Calculated properties

Compound	Space group	System	Functional	Remark	Result
NaCsTa2S4	P-3m1	-	PET-MAD-S 1.6 (machine-learned potential)	without LO-TO splitting	highest Γ-point phonon frequency 359 cm^-1
ZnPdRuY2	Imm2, no. 44	at the lattice parameters of Y2RuNiZn	DFT (PBEsol)	without LO-TO splitting	highest Γ-point phonon frequency 262 cm^-1
ZnLaSi	I41md, no. 109	-	DFT (PBEsol)	-	(ρλ)_ab 16.59 10⁻¹⁶ Ω m²; ρλ along the c-axis 17.42 10⁻¹⁶ Ω m²; Poisson's ratio (Voigt–Reuss–Hill average) 0.212; isotropic aggregate V_P 5.206 km/s; transverse elastic wave velocity in the polycrystal 3.148 km/s; Θ_D (elastic) 371.6 K
ScZrAuZn	P4mm	-	DFT (r2SCAN)	-	ΔE_f -0.53 eV atom⁻¹
Tl2SBr5Cl	I4mm, no. 107	-	DFT (r2SCAN)	-	ΔE_f -0.59 eV atom⁻¹
CuPt2Hf	P4/mmm, no. 123	-	DFT (r2SCAN)	-	V/N 15.5 Å^3/atom
Al4Zn2Y2SiGe	Amm2, no. 38	-	DFT (r2SCAN)	-	calculated energy band gap 0.00 eV
CH4	C2/c, no. 15	P = 8 GPa	DFT (LDA)	-	calculated E_g^dir 7.678 eV
Sn4PdCo2	R-3m, no. 166	-	HSE03	-	calculated energy band gap 0.00 eV
ZnIrSr	P-6m2, no. 187	-	vdW-DF	-	min. optical phonon freq. at Γ (imag. as negative) 101.3 cm^-1
ordered Cs0.5Rb1.5Se	P-4m2, no. 115	-	rMS-RPBEl	-	reciprocal of the direction-averaged inverse hole effective mass 2.816 m₀
Ni5Hf	Cmmm, no. 65	at the lattice parameters of HfPd5	hybrid DFT (HSE06)	-	magnetization M 0.64 μB/atom
NbTiMn4	F-43m	-	PET-OMat-S (machine-learned potential)	without LO-TO splitting	highest Γ-point phonon frequency 338 cm^-1
Pt3Ti3Ge2C	I-4m2, no. 119	-	DFT (PBEsol)	-	bulk modulus B 173 GPa
GaBP2	P-4m2, no. 115	P = 2 GPa	GW (G₀W₀@r²SCAN)	-	calculated E_g^dir 1.579 eV
GaHf2C	R-3m, no. 166	-	optB86b-vdW	-	DOS near E_F (about ±0.2 eV) 0.276 states/eV per atom; Fermi-surface average of v_F 6.094 10⁵ m/s
FeLu2KO6	R-3, no. 148	-	hybrid DFT (HSE06)	-	maximum site-projected spin moment 2.808 μB
GaIn2AlO6	P-6m2, no. 187	-	DFT (r2SCAN)	-	effective mass of electrons 0.26 m₀
VHfN2	P-6, no. 174	-	PET-MAD-S 1.6 (machine-learned potential)	-	isotropic shear modulus μ (Hill approximation) 179.4 GPa; modulus of elasticity (Hill average) 440.4 GPa; single-crystal elastic constant C11 522.9 GPa; single-crystal elastic constant C12 135.6 GPa; single-crystal elastic constant C13 97.66 GPa; single-crystal elastic constant C33 731.4 GPa
PTe	I4/mmm, no. 139	-	DFT (r2SCAN)	-	V/N 25.4 Å^3/atom
InNb2	I4/mmm, no. 139	-	PBEsol+DMFT	-	calculated energy band gap 0.00 eV
Sc3Ni2Zn	P4/mmm	-	DFT (r2SCAN)	-	D_calc 5.322 g/cm3; mean NN distance 2.751 Å; unit-cell parameter a 3.201 Å; length of lattice vector c 9.672 Å; average Ni-site bond length (14 nearest neighbors) 2.933 Å
cubic RhLiO2	-	-	DFT (r2SCAN)	-	ΔE_f -1.47 eV atom⁻¹
SnPb3S2Se2	Cmmm, no. 65	-	optPBE-vdW	-	bulk modulus B 49 GPa
ZrGe3S2Se6	Pm, no. 6	-	r²SCAN+D3(BJ)	-	min. optical phonon freq. at Γ (imag. as negative) 19.64 cm^-1
BeCd3S2Se2	R3m	-0.5% biaxial strain in the (10-10) plane	DFT (r2SCAN)	-	ε(0) 9.7
NiIr2La2	Immm, no. 71	-	DFT (r2SCAN)	-	V/N 21.0 Å^3/atom
ZnPt2Ba2	Immm, no. 71	-	r²SCAN+D3(BJ)-ATM	-	ΔE_f -0.74 eV atom⁻¹
ordered RhSn1.5Ge0.5	Fmm2, no. 42	at the lattice parameters of Rh2InSn3	DFT (r2SCAN)	-	mean NN distance 2.792 Å; average Ge-site bond length (15 nearest neighbors) 3.230 Å
CdLiRbF6	P312, no. 149	-	DFT (r2SCAN)	-	ΔE_f -2.07 eV atom⁻¹
Zn3Rh3Ir3VTa2	Imm2, no. 44	-	vdW-DF2	-	V/N 15.7 Å^3/atom
Zn4Hg2S3Se3	P3m1, no. 156	uniaxial strain ∥ [0001]: +2%, transverse dimensions constant	DFT (r2SCAN)	-	min. optical phonon freq. at Γ (imag. as negative) 22.12 cm^-1